compound & space group & system & theory & electronic density of states near the Fermi level (within about 0.4 eV) [states/eV per atom] \\
\hline
tetragonal Ga1 Pt4 Si1 & P4/mmm & neutral silicon-on-platinum antisite defect, 24-atom cell & DFT-r2SCAN & 0.334 \\
trigonal C4 Si2 Ta1 Ti5 & P-3m1 & - & r2SCAN+SOC & 0.307 \\